Simulation summary

## 2H-MoTe2 (P63/mmc) with Zr on 4.17% of the Mo sites (5.4×10²⁰ cm⁻³), bulk layered crystal, periodic array of neutral dopants, at the undoped r2SCAN+rVV10 lattice, site symmetry mm2
r2SCAN+rVV10 results
remark: not checked against measurements; another form is close in energy, and other methods may prefer it
mean nearest-neighbor distance of Zr: 2.841 Å
shortest nearest-neighbor distance of Zr: 2.834 Å
longest nearest-neighbor distance of Zr: 2.855 Å
displacement of Zr from the lattice site: 0.03 Å
magnetic moment per dopant: 1.97 μB
mean nearest-neighbor distance of the replaced atom in the undoped host: 2.722 Å